[r²SCAN] InN (P63mc) with C on 6.25% of the In sites (2.0×10²¹ cm⁻³), periodic array of neutral dopants, at the undoped r2SCAN lattice, site symmetry m (remark: not checked against measurements; the host is distorted throughout the cell): mean nearest-neighbor distance of C = 2.111 Å, shortest nearest-neighbor distance of C = 1.385 Å, longest nearest-neighbor distance of C = 4.229 Å, displacement of C from the lattice site = 0.64 Å, mean nearest-neighbor distance of the replaced atom in the undoped host = 2.163 Å, mean linear lattice strain if the cell were freed = -0.892 %